Computed values

When an unsupported 5-cation-layer Hf0.5Zr0.5O2 (111) slab cleaved from the monoclinic P21/c phase (Hf and Zr in alternate planes, with 5 H2O taken up on each face per 49 Å² cell) is calculated with r2SCAN+rVV10 (remark: not checked against measurements; some molecules are loosely bound and turn easily; sensitive to the arrangement of H), the mean bond length of OH with 2 nearest-neighbour cations at the face of higher vacuum energy is 2.14 Å, the average Bader charge of OH bonded to 2 cations on the surface with the higher vacuum level is -0.69 e, the mean Bader charge of H2O bound to no cations (at the face with the higher vacuum level) is -0.02 e, the average bond length d of H2O with 1 cation neighbor on the higher-vacuum-level side is 2.36 Å and the average net Bader charge of H2O with 1 cation neighbor at the higher-vacuum-level surface is 0.00 e.
We ran r2SCAN+rVV10 on a freestanding (001)-oriented ZrO2 thin film 3 cation layers thick, cut from the ferroelectric orthorhombic Pca2_1 phase (polar axis c, with 1 × (OH⁻ added on the positive face and H⁺ added on the negative face) per 27 Å² cell) (remark: not checked against measurements) and found that its mean distance from OH to its 2 neighboring cations at the surface with negative polarization charge is 2.20 Å and its Bader charge averaged over OH species bonded to 2 cations at the surface with negative bound charge is -0.68 e.
We ran r2SCAN+rVV10 on a freestanding (111)-oriented HfO2 thin film 5 cation layers thick, cut from the ferroelectric orthorhombic Pca2_1 phase (polar axis c, with 1 HF taken up on each face per 45 Å² cell) (remark: not checked against measurements) and found that its mean metal–OH distance for OH bonded to 2 metal atoms at the positive polar face is 2.17 Å and its average Bader charge of OH coordinated to 2 cations on the positively polarized surface is -0.69 e.